We ran r2SCAN+rVV10 on Se2 Sn1 in Fd3̄m and found that its vibrational free energy at 50 K is 25 meV per atom, its vibrational free energy at 100 K is 20 meV per atom, its vibrational free energy at 200 K is -4 meV per atom, its vibrational free energy at 298 K is -38 meV per atom, its vibrational free energy at 600 K is -188 meV per atom and its vibrational free energy at 1000 K is -446 meV per atom.
When Ag1 Au1 Ga2 O4 in P6̄m2 is calculated with r²SCAN, the vibrational free energy at 50 K is 60 meV per atom, the vibrational free energy at 100 K is 57 meV per atom, the vibrational free energy at 200 K is 46 meV per atom, the vibrational free energy at 298 K is 27 meV per atom, the vibrational free energy at 600 K is -69 meV per atom and the vibrational free energy at 1000 K is -253 meV per atom.
When Ti4P3 in I-43d is calculated with r²SCAN, the vibrational free energy at 50 K is 47 meV per atom, the vibrational free energy at 100 K is 46 meV per atom, the vibrational free energy at 200 K is 36 meV per atom, the vibrational free energy at 298 K is 16 meV per atom, the vibrational free energy at 600 K is -85 meV per atom and the vibrational free energy at 1000 K is -276 meV per atom.
We ran r²SCAN on Na(C₂H₅O₂N)(NO₃) in Cc and found that its vibrational free energy at 50 K is 181 meV per atom, its vibrational free energy at 100 K is 179 meV per atom, its vibrational free energy at 200 K is 169 meV per atom, its vibrational free energy at 298 K is 155 meV per atom, its vibrational free energy at 600 K is 90 meV per atom and its vibrational free energy at 1000 K is -37 meV per atom.
We ran r²SCAN on Ba3 Ir2 O9 Y1 in P6₃/mmc and found that its vibrational free energy at 50 K is 54 meV per atom, its vibrational free energy at 100 K is 51 meV per atom, its vibrational free energy at 200 K is 37 meV per atom, its vibrational free energy at 298 K is 15 meV per atom, its vibrational free energy at 600 K is -91 meV per atom and its vibrational free energy at 1000 K is -288 meV per atom.
We ran r²SCAN on usovite (Ba₂CaMgAl₂F₁₄) and found that its vibrational free energy at 50 K is 56 meV per atom, its vibrational free energy at 100 K is 54 meV per atom, its vibrational free energy at 200 K is 43 meV per atom, its vibrational free energy at 298 K is 23 meV per atom, its vibrational free energy at 600 K is -75 meV per atom and its vibrational free energy at 1000 K is -261 meV per atom.
We ran r²SCAN on Nb₆Co₁₆Si₇ G phase and found that its vibrational free energy at 50 K is 46 meV per atom, its vibrational free energy at 100 K is 45 meV per atom, its vibrational free energy at 200 K is 34 meV per atom, its vibrational free energy at 298 K is 14 meV per atom, its vibrational free energy at 600 K is -89 meV per atom and its vibrational free energy at 1000 K is -283 meV per atom.
We ran r2SCAN+U on O4 Ta1 V1 in P2/c and found that its vibrational free energy at 50 K is 72 meV per atom, its vibrational free energy at 100 K is 71 meV per atom, its vibrational free energy at 200 K is 63 meV per atom, its vibrational free energy at 298 K is 49 meV per atom, its vibrational free energy at 600 K is -29 meV per atom and its vibrational free energy at 1000 K is -188 meV per atom.